Crystal, System, Theory, Remark, Result
a regular In-O bond near the interface of amorphous HfO2 on amorphous In3GaZn2O8, "2.3 Å into the amorphous In3GaZn2O8 from interface 1, total charge 0, reaction: among the atoms of In-O + HF, a step that breaks O-H and forms O-H", r2SCAN + transition-state theory with a kT/h prefactor, one path at one site in one model; a more direct path may be much lower; not checked against measurements, "decadic logarithm of the forward rate constant in 1/s, corrected for zero-point energy, at 125 °C -5.6; decadic logarithm of the forward rate constant in 1/s, corrected for zero-point energy, at 400 °C 2.2; base-10 logarithm of the reverse rate constant (s⁻¹) including zero-point energy at 125 °C -0.4; base-10 logarithm of the reverse rate constant (s⁻¹) including zero-point energy at 400 °C 5.3"
oxygen vacancy near the a-SiO2/a-InGaZnO4 interface (model 2), "5.3 Å into the amorphous SiO2 from interface 2, total charge 0, reaction: Si-Si + H2 → Si-H + H-Si", RPBE + transition-state theory with a kT/h prefactor, one path at one site in one model; may include a change elsewhere in the stack; not checked against measurements, "decadic logarithm of the forward rate constant in 1/s, corrected for zero-point energy, at 125 °C -7.8; decadic logarithm of the forward rate constant in 1/s, corrected for zero-point energy, at 400 °C 0.9; base-10 logarithm of the reverse rate constant (s⁻¹) including zero-point energy at 125 °C -26.0; base-10 logarithm of the reverse rate constant (s⁻¹) including zero-point energy at 400 °C -9.9"
Si dangling bond (Si₂O back-bonds) near the interface of SiO2 with Si0.75Ge0.25(001) strained to the Si lattice, "0.7 Å into the Si0.75Ge0.25 from interface 2, total charge 0, reaction: Si-H → H in one of that atom's back bonds", RPBE + transition-state theory with a kT/h prefactor, one path at one site in one model; the same calculation in HSE06 missed its lab check, "decadic logarithm of the forward rate constant in 1/s, corrected for zero-point energy, at 125 °C -8.1; decadic logarithm of the forward rate constant in 1/s, corrected for zero-point energy, at 400 °C 0.7"
V_O near the a-HfO2/a-InGaZnO4 interface, "5.7 Å into the amorphous HfO2 from interface 1, total charge +2, reaction: H in the O vacancy + H on a nearby anion → the vacancy + H2", r2SCAN + transition-state theory with a kT/h prefactor, one path at one site in one model; the reactants have a lower arrangement; not checked against measurements, "decadic logarithm of the forward rate constant in 1/s, corrected for zero-point energy, at 125 °C 9.3; decadic logarithm of the forward rate constant in 1/s, corrected for zero-point energy, at 400 °C 11.0"
O vacancy near the interface of HfO2 on SiO2 on Si(001), "2.1 Å into the amorphous SiO2 from interface 3, the second interface of SiO2 with HfO2, total charge 0, reaction: Si-Si + H2 → Si-H + H-Si", r2SCAN + transition-state theory with a kT/h prefactor, one path at one site in one model; not checked against measurements, "decadic logarithm of the forward rate constant in 1/s, corrected for zero-point energy, at 125 °C -7.0; decadic logarithm of the forward rate constant in 1/s, corrected for zero-point energy, at 400 °C 1.4; base-10 logarithm of the reverse rate constant (s⁻¹) including zero-point energy at 125 °C -28.6; base-10 logarithm of the reverse rate constant (s⁻¹) including zero-point energy at 400 °C -11.4"
V_O near the a-HfO2/a-InGa3Zn2O8 interface, "0.2 Å into the amorphous HfO2 from interface 1, total charge +1, reaction: H in the O vacancy → the vacancy + H on a nearby anion", HISS + transition-state theory with a kT/h prefactor, one path at one site in one model; not checked against measurements, "decadic logarithm of the forward rate constant in 1/s, corrected for zero-point energy, at 125 °C -1.3; decadic logarithm of the forward rate constant in 1/s, corrected for zero-point energy, at 400 °C 4.7; base-10 logarithm of the reverse rate constant (s⁻¹) including zero-point energy at 125 °C 6.5; base-10 logarithm of the reverse rate constant (s⁻¹) including zero-point energy at 400 °C 9.3"
V_O near the a-Al2O3/a-In3GaZn2O8 interface, "0.4 Å into the amorphous Al2O3 from interface 1, total charge +2, reaction: H in the O vacancy + H on a nearby anion → the vacancy + H2", HISS + transition-state theory with a kT/h prefactor, one path at one site in one model; may include a change elsewhere in the stack; not checked against measurements, "decadic logarithm of the forward rate constant in 1/s, corrected for zero-point energy, at 125 °C -1.8; decadic logarithm of the forward rate constant in 1/s, corrected for zero-point energy, at 400 °C 4.5; base-10 logarithm of the reverse rate constant (s⁻¹) including zero-point energy at 125 °C -2.8; base-10 logarithm of the reverse rate constant (s⁻¹) including zero-point energy at 400 °C 3.8"
an O vacancy near the interface of amorphous Al2O3 on amorphous InGaZn4O7, "1.4 Å into the amorphous InGaZn4O7 from interface 2, total charge +2, reaction: H in the O vacancy + H on a nearby anion → the vacancy + H2", HISS + transition-state theory with a kT/h prefactor, one path at one site in one model; not checked against measurements, "decadic logarithm of the forward rate constant in 1/s, corrected for zero-point energy, at 125 °C 1.5; decadic logarithm of the forward rate constant in 1/s, corrected for zero-point energy, at 400 °C 6.4; base-10 logarithm of the reverse rate constant (s⁻¹) including zero-point energy at 125 °C 7.6; base-10 logarithm of the reverse rate constant (s⁻¹) including zero-point energy at 400 °C 10.0"
Si dangling bond (three O back bonds) near the SiO2/Si(001) interface (model 2), "2.6 Å into the amorphous SiO2 from interface 1, total charge +1, reaction: Si-H + H on an anion → bare Si + H2", HSE06 + transition-state theory with a kT/h prefactor, one path at one site in one model; the reactants have a lower arrangement; this method missed its lab check, "decadic logarithm of the forward rate constant in 1/s, corrected for zero-point energy, at 125 °C 0.9; decadic logarithm of the forward rate constant in 1/s, corrected for zero-point energy, at 400 °C 6.0"
"As DB [one Al, one Ga, one In back-bonded] near the Al2O3/As-terminated In0.5Ga0.5As(001) interface", "1.1 Å into the In0.5Ga0.5As from interface 1, the upper As-terminated (001) face of In0.5Ga0.5As against Al2O3, total charge 0, reaction: among the atoms of As• + H2O, a step that breaks O-H and forms As-H", LC-ωPBE + transition-state theory with a kT/h prefactor, one path at one site in one model; a more direct path may be much lower; may include a change elsewhere in the stack; not checked against measurements, "decadic logarithm of the forward rate constant in 1/s, corrected for zero-point energy, at 125 °C 10.1; decadic logarithm of the forward rate constant in 1/s, corrected for zero-point energy, at 400 °C 11.5"
SiO2/Si0.5Ge0.5(001) strained to Si, "Si dangling bond (backed by two Si and one Ge, a centre of the Pb family) near the interface, 0.9 Å into the Si0.5Ge0.5 from interface 1, total charge +1, reaction: Si-H + H in a bond of the channel → bare Si + H2", HSE06 + transition-state theory with a kT/h prefactor, one path at one site in one model; this method missed its lab check, "decadic logarithm of the forward rate constant in 1/s, corrected for zero-point energy, at 125 °C -3.2; decadic logarithm of the forward rate constant in 1/s, corrected for zero-point energy, at 400 °C 3.6; base-10 logarithm of the reverse rate constant (s⁻¹) including zero-point energy at 125 °C 3.7; base-10 logarithm of the reverse rate constant (s⁻¹) including zero-point energy at 400 °C 7.7"
regular O site near the interface between amorphous InGaZnO4 and amorphous Al2O3 on top of it, "0.7 Å into the amorphous InGaZnO4 from interface 2, total charge +1, reaction: O-H → H on another O, sought towards the channel's middle", HISS + transition-state theory with a kT/h prefactor, one path at one site in one model; not checked against measurements, "decadic logarithm of the forward rate constant in 1/s, corrected for zero-point energy, at 125 °C 10.6; decadic logarithm of the forward rate constant in 1/s, corrected for zero-point energy, at 400 °C 11.8"
•N≡Ga3 center near the Si3N4 interface with polar GaN surfaces, "0.9 Å into the GaN from interface 2, the N face, (000-1), of GaN against Si3N4, total charge 0, reaction: N• + H2 → N-H + H", r2SCAN+rVV10 + transition-state theory with a kT/h prefactor, "one path at one site in one model; the released atom ends up bonded, not free; an end point may not be fully relaxed; not checked against measurements", "decadic logarithm of the forward rate constant in 1/s, corrected for zero-point energy, at 125 °C 10.6; decadic logarithm of the forward rate constant in 1/s, corrected for zero-point energy, at 400 °C 11.8; base-10 logarithm of the reverse rate constant (s⁻¹) including zero-point energy at 125 °C 4.5; base-10 logarithm of the reverse rate constant (s⁻¹) including zero-point energy at 400 °C 8.2"
regular Ge-Ge bonding site near the interface of Ge(001) with GeO2, "1.1 Å into the Ge from interface 1, total charge 0, reaction: Ge-Ge + HF → Ge-F + H-Ge", HISS + transition-state theory with a kT/h prefactor, one path at one site in one model; not checked against measurements, "decadic logarithm of the forward rate constant in 1/s, corrected for zero-point energy, at 125 °C -20.3; decadic logarithm of the forward rate constant in 1/s, corrected for zero-point energy, at 400 °C -6.5; base-10 logarithm of the reverse rate constant (s⁻¹) including zero-point energy at 125 °C -3.8; base-10 logarithm of the reverse rate constant (s⁻¹) including zero-point energy at 400 °C 3.3"
near-interface Si dangling bond with three Si back-bonds at HfO2/Si(001), "0.6 Å into the Si from interface 1, the upper (001) face of Si against HfO2, total charge 0, reaction: Si-H → bare Si + H in a nearby bond", HSE06 + transition-state theory with a kT/h prefactor, one path at one site in one model; this method missed its lab check, "decadic logarithm of the forward rate constant in 1/s, corrected for zero-point energy, at 125 °C -16.5; decadic logarithm of the forward rate constant in 1/s, corrected for zero-point energy, at 400 °C -4.3"
V_O near the a-HfO2/a-SiO2 interface, "0.3 Å into the amorphous HfO2 from interface 1, total charge 0, reaction: the O vacancy + H2 → 2 H on its cations", RPBE + transition-state theory with a kT/h prefactor, one path at one site in one model; the H2 is bound to the site; the reactants have a lower arrangement; not checked against measurements, "decadic logarithm of the forward rate constant in 1/s, corrected for zero-point energy, at 125 °C 11.0; decadic logarithm of the forward rate constant in 1/s, corrected for zero-point energy, at 400 °C 12.0"
a C dangling bond (backed by three Si) near the interface of SiO2 on the polar faces of 4H-SiC, "0.8 Å into the 4H-SiC from interface 2, the C face, (000-1), of 4H-SiC against SiO2, total charge 0, reaction: C• + H2O → C-OH + H", r2SCAN+rVV10 + transition-state theory with a kT/h prefactor, one path at one site in one model; not checked against measurements, "decadic logarithm of the forward rate constant in 1/s, corrected for zero-point energy, at 125 °C -13.3; decadic logarithm of the forward rate constant in 1/s, corrected for zero-point energy, at 400 °C -2.4; base-10 logarithm of the reverse rate constant (s⁻¹) including zero-point energy at 125 °C 3.7; base-10 logarithm of the reverse rate constant (s⁻¹) including zero-point energy at 400 °C 7.7"
regular Al-O bond near the amorphous Al2O3/bixbyite In2O3(001) interface, "2.8 Å into the amorphous Al2O3 from interface 1, total charge 0, reaction: Al-O + H2 → Al-H + H-O", r2SCAN+rVV10 + transition-state theory with a kT/h prefactor, one path at one site in one model; the bonds that change differ from those named; not checked against measurements, "decadic logarithm of the forward rate constant in 1/s, corrected for zero-point energy, at 125 °C 3.4; decadic logarithm of the forward rate constant in 1/s, corrected for zero-point energy, at 400 °C 7.5; base-10 logarithm of the reverse rate constant (s⁻¹) including zero-point energy at 125 °C 7.0; base-10 logarithm of the reverse rate constant (s⁻¹) including zero-point energy at 400 °C 9.6"
V_O near the a-Al2O3/a-InGa3Zn2O8 interface, "4.9 Å into the amorphous InGa3Zn2O8 from interface 1, total charge 0, reaction: the O vacancy + H2 → 2 H on its cations", r2SCAN + transition-state theory with a kT/h prefactor, one path at one site in one model; not checked against measurements, "decadic logarithm of the forward rate constant in 1/s, corrected for zero-point energy, at 125 °C 4.0; decadic logarithm of the forward rate constant in 1/s, corrected for zero-point energy, at 400 °C 7.9; base-10 logarithm of the reverse rate constant (s⁻¹) including zero-point energy at 125 °C 0.7; base-10 logarithm of the reverse rate constant (s⁻¹) including zero-point energy at 400 °C 5.9"